## PdSn4 (space group Ccce)
r2SCAN results
plasma frequency: 4.53 eV
rms Fermi velocity: 7.84 ×10⁵ m/s
resistivity times mean free path: 19.8 ×10⁻¹⁶ Ω m²
lowest plasma frequency: 4.25 eV
highest plasma frequency: 4.75 eV
resistivity times mean free path along best axis: 18.8 ×10⁻¹⁶ Ω m²